Simulation summary

Q: What does DFT (r2SCAN) give for Sc<sub>3</sub>AsN in #63?
A: The atomic volume is 16 Å³ per atom.

Task: estimate the DFT (r2SCAN) result for SrPb3Hf3TeO13 in R3m (no spin).
Answer: atomic volume 15 Å³ per atom

Task: estimate the hybrid DFT (HSE06) result for KTcO<sub>4</sub> in #14 (remark: relaxed again to a b axis 8% longer than its try's).
Answer: bulk modulus calculated with the HSE06 hybrid functional 10 GPa, shear modulus calculated with the HSE06 hybrid functional 6 GPa and elastic modulus E at the HSE06 level 16 GPa

Q: What does hybrid DFT (HSE06) give for Nd<sub>5</sub>Co<sub>2</sub>O<sub>12</sub> in #12 (remark: 4f levels left out)?
A: The calculated electronic band gap is 1.9 eV.